Simulation summary

Calculations on Sc₂InAlN₄ (space group P3m1) with DD-RSH-CAM yield a calculated band gap of 3.0 eV.